DFT results

[a learned potential, quasi-harmonic to first order, on a structure that the potential relaxed and DFT didn't] molybdenum palladium phosphide (Mo₄PdP₅) (P6₃/mmc): thermal expansion coefficient along the c axis at 300 K from a machine-learned potential = 15.0 10⁻⁶/K
[a learned potential, quasi-harmonic to first order, on a structure that the potential relaxed and DFT didn't] Y2Ni2Sn (Immm): thermal expansion coefficient along the c axis at 300 K from a machine-learned potential = 12.0 10⁻⁶/K
[a learned potential, quasi-harmonic to first order, on a structure that the potential relaxed and DFT didn't] calcium yttrium antimonide (Ca₂Y₂Sb₃) (I2₁3): thermal expansion coefficient along the c axis at 300 K from a machine-learned potential = 12.8 10⁻⁶/K
[a learned potential, quasi-harmonic to first order, on a structure that the potential relaxed and DFT didn't] zirconium iridium nitride (Zr₅Ir₃N) (P6₃/mcm): thermal expansion coefficient along the c axis at 300 K from a machine-learned potential = 12.2 10⁻⁶/K
[PET-OMAD, quasi-harmonic to first order, on a structure that the potential relaxed and DFT didn't] YAl intermetallic (Pm3̄m): thermal expansion coefficient along the c axis at 300 K from a machine-learned potential = 13.3 10⁻⁶/K
[a learned potential, quasi-harmonic to first order, on a structure that the potential relaxed and DFT didn't] HoPd₂Pb intermetallic (Fm3̄m): thermal expansion coefficient along the c axis at 300 K from a machine-learned potential = 17.6 10⁻⁶/K
[a learned potential, quasi-harmonic to first order, on a structure that the potential relaxed and DFT didn't] anti-Th3P4-type La₄Bi₃: thermal expansion coefficient along the c axis at 300 K from a machine-learned potential = 11.1 10⁻⁶/K
[a learned potential, quasi-harmonic to first order, on a structure that the potential relaxed and DFT didn't] LiY₂Pd₂ intermetallic (P4/mbm): thermal expansion coefficient along the c axis at 300 K from a machine-learned potential = 2.2 10⁻⁶/K
[a learned potential, quasi-harmonic to first order, on a structure that the potential relaxed and DFT didn't] aluminum rhodium tantalum oxide (AlRhTa₂O₈) (Imm2): thermal expansion coefficient along the c axis at 300 K from a machine-learned potential = 5.5 10⁻⁶/K
[a learned potential, quasi-harmonic to first order, on a structure that the potential relaxed and DFT didn't] Y₃Tc intermetallic (Pnma): thermal expansion coefficient along the c axis at 300 K from a machine-learned potential = -1.5 10⁻⁶/K
[a learned potential, quasi-harmonic to first order, on a structure that the potential relaxed and DFT didn't] Zr₅Ge₃B (P6₃/mcm): thermal expansion coefficient along the c axis at 300 K from a machine-learned potential = 10.7 10⁻⁶/K
[a learned potential, quasi-harmonic to first order, on a structure that the potential relaxed and DFT didn't] YbLuNi2 (Fm-3m): thermal expansion coefficient along the c axis at 300 K from a machine-learned potential = 12.7 10⁻⁶/K
[a learned potential, quasi-harmonic to first order, on a structure that the potential relaxed and DFT didn't] nickel oxide (NiO) (Fm3̄m): thermal expansion coefficient along the c axis at 300 K from a machine-learned potential = 9.4 10⁻⁶/K [measured: linear thermal expansion coefficient 13.5 10⁻⁶/K (NaCl type, mean coefficient on heating, labelled alpha-1000)]
[a learned potential, quasi-harmonic to first order, on a structure that the potential relaxed and DFT didn't] lanthanum technetium silicide (LaTc₂Si₂) (I4/mmm): thermal expansion coefficient along the c axis at 300 K from a machine-learned potential = 15.9 10⁻⁶/K
[a learned potential, quasi-harmonic to first order, on a structure that the potential relaxed and DFT didn't] CaAuAl intermetallic (Pnma): thermal expansion coefficient along the c axis at 300 K from a machine-learned potential = 17.2 10⁻⁶/K
[a learned potential, quasi-harmonic to first order, on a structure that the potential relaxed and DFT didn't] titanium molybdenum gallium hydride (Ti₃Mo₂Ga₃H) (P6₃/mcm): thermal expansion coefficient along the c axis at 300 K from a machine-learned potential = 12.7 10⁻⁶/K